Simulation summary

| crystal | space group | system | functional | remark | result |
|---|---|---|---|---|---|
| triclinic In₆Te₃Se₂S | P1 | - | vdW-DF3-opt2 | - | atomic volume 29.3 Å3/atom |
| rhombohedral Ba₂Al₃Ag | R-3m | - | PBEsol | without LO-TO splitting | highest phonon wavenumber at q = 0 (without LO–TO splitting) 232 1/cm |
| Ba4AsBrCl4 | Cm | - | PET-OMat-S (machine-learned potential) | - | B0 19 GPa |
| orthorhombic Al₃GaP₂As₂ | Amm2 | - | HSE06 | - | computed energy band gap 1.90 eV |
| orthorhombic KLiCu₂Br₄ | I222 | -1% uniaxial strain along [010] | PBEsol | - | atomic volume 26.7 Å3/atom |
| cubic NbFe₂In | Fm-3m | +2% biaxial strain in the (110) plane, other dimensions held | PBEsol | without LO-TO splitting | highest phonon wavenumber at q = 0 (without LO–TO splitting) 242 1/cm |
| rhombohedral MgCdZnMoO₆ | R3 | - | PBEsol | - | lowest zone-center optical phonon frequency (negative if imaginary) 67.22 1/cm; relative permittivity εr (electronic contribution, averaged over directions) 5.864; n_avg (long-wavelength limit, mean over directions) 2.422; birefringence (ne − no) -0.043 |
| tetragonal CaNbO₃ | I4/mcm | - | PBEsol+DMFT | - | largest screened d-shell local moment in the paramagnetic phase 0.220 Bohr magnetons; max. d-shell μ_inst 1.495 Bohr magnetons; mass enhancement m*/m 1.273 |